Calculated properties

rev-vdW-DF2//r²SCAN+rVV10 run on slab of Si(111) whose top-layer atoms are each capped with one H, etch step (*Si)Si(OH)3 + HCl(g) → *SiH + SiCl(OH)3(g) (HCl breaking the last Si-Si back bond), 1.15 nm² supercell (remark: not checked against measurements) finished: initial-state adsorption energy Ead (negative for binding) = -0.37 eV, E(separated products) − E(separated reactants) = -0.64 eV, energy of the adsorbed products relative to the separated reactants = -0.92 eV, desorption energy of the gas-phase product = 0.28 eV
r²SCAN+rVV10 run on α-cristobalite SiO₂(101) surface with a single-silanol density of 4.9 nm⁻², reaction O-AlMe(OiPr)* + H → O-AlMe(OCMe2)* + H2 (hydrogen abstraction by a radical; following O-H* + AlMe2(OiPr) → O-AlMe(OiPr)* + CH4; the grafted Al is bonded to one O and one OH of the surface), surface cell area 1.63 nm² (remark: not checked against measurements) finished: pre-reaction adsorption energy, negative when bound = -0.09 eV, energy of reaction between isolated reactants and isolated products = -0.56 eV, reaction energy ΔE, separated reactants → adsorbed products (before desorption) = -0.63 eV, E_des of the gaseous product = 0.07 eV
r²SCAN+rVV10 run on Cl/Si₀.₅Ge₀.₅(100)-(2×1) at a coverage of one Cl on each dimer atom, etch step (*Ge)(*Si)GeCl2 + HCl(g) → (*Si)GeCl3 + *GeH (HCl breaking the Ge-Ge back bond; once the site has reacted with 1 HCl), at the Ge that starts bonded to Cl at 2.17, Cl at 2.18, Si at 2.41 and Ge at 2.45 Å, whose 2.45 Å bond breaks, 1.22 nm² cell (remark: not checked against measurements; includes the strain of a crowded layer; one random arrangement of the alloy) finished: initial-state adsorption energy Ead (negative for binding) = -0.18 eV, reaction energy from separated reactants to product = -0.02 eV